DFT results

DFT-PBEsol gives COZr2 (R-3m) (-0.5% [0001] uniaxial strain) a density of states N(E) averaged over approximately E_F ± 0.2 eV of 0.295 states/eV per atom, a mean Fermi speed of 6.929 10⁵ m/s, a polarization-averaged intraband plasma energy of 6.067 eV, an unscreened plasma energy in the basal plane of 6.839 eV, a Drude plasma energy ħω_p along the c axis of 4.109 eV and a mean ρ_0 × λ over crystal directions of 11.04 10⁻¹⁶ Ω m².